Computed values

[DFT-PBE] RuCuBaAs2 [#119], neutral Ru monovacancy, vs. pure elements, 25 atoms/cell: energy of formation = 0.3 eV
[DFT-PBEsol] rock salt silver(I) chloride [#225], neutral Li at an interstitial site, supercell of 32 atoms, under silver-rich conditions: energy of formation = -1.0 eV
[DFT-PBE] Hg3Cd3Se2Te4 [#156], neutral Hg monovacancy (site 2 of 3), vs. pure elements, 36 atoms/cell (remark: doubtful): energy of formation = 2.0 eV
[SevenNet-0 (machine-learned potential)] SnSi2Ge3 [#119], neutral Si self-interstitial, vs. pure elements, 54 atoms/cell: energy of formation = 1.9 eV
[DFT-PBEsol] AlGa2P3 [#156], neutral Ga monovacancy (site 3 of 4), vs. pure elements, 48 atoms/cell (remark: doubtful): energy of formation = 4.2 eV
[MACE-MPA-0 (machine-learned potential)] ilmenite LN, neutral O monovacancy, vs. pure elements, 40 atoms/cell: energy of formation = 4.7 eV
[DFT-PBE] Y2ScAlN4 [R-3m], neutral N vacancy (next to 3 Sc and 3 Y), 32-atom cell, from the pure elements: energy of formation = 3.6 eV
[SevenNet-l3i5 (machine-learned potential)] MoW2N3 [#38], neutral antisite Mo on the W sublattice (site 2 of 2), vs. pure elements, 30 atoms/cell: energy of formation = -0.7 eV
[PBE+D3] trigonal selenium [#154], neutral Se self-interstitial, vs. pure elements, 27 atoms/cell (remark: doubtful: it includes the strain energy of another functional's geometry): energy of formation = 2.4 eV
[MACE-MPA-0 (machine-learned potential)] Hf3TiO8 [I-42m], neutral O vacancy (3-fold site), 24-atom cell, from the pure elements: energy of formation = 5.2 eV
[DFT-PBEsol] PZT 50/50 [#25], neutral O self-interstitial, vs. pure elements, 30 atoms/cell: energy of formation = 0.7 eV
[DFT-PBEsol] copper chromium disulfide [#160], neutral S self-interstitial, vs. pure elements, 28 atoms/cell: energy of formation = 1.6 eV